formula  space group  functional  bulk modulus [GPa]
CaY2SnC  P4/mmm  r²SCAN  75
Sr3CaO4  Pm-3m, no. 221  r²SCAN  98
Mg7Al  I4/mmm, no. 139  r²SCAN  43
MgCd3O4  Pmmm  r²SCAN  151